Simulation summary

LiIn9SnSe4S12 (space group Pmm2) by r2SCAN+rVV10 => density ρ 4.77 g/cm3, E_compound − E_competing phases 45 meV/atom, atomization energy per atom 3.58 eV atom⁻¹
Li6CdGe3Te2Se4S4 (space group C2) by r2SCAN => density ρ 3.73 g/cm3, E_compound − E_competing phases 15 meV/atom, atomization energy per atom 3.32 eV atom⁻¹
Ba2Sr2NiCu4Ga (space group P21/m) by r2SCAN => density ρ 5.04 g/cm3, E_compound − E_competing phases 80 meV/atom, atomization energy per atom 3.15 eV atom⁻¹, total DOS at the Fermi energy 0.52 per eV per atom
CdSb2 (space group I4122) by r2SCAN+rVV10 => density ρ 6.27 g/cm3, E_compound − E_competing phases 20 meV/atom, atomization energy per atom 2.34 eV atom⁻¹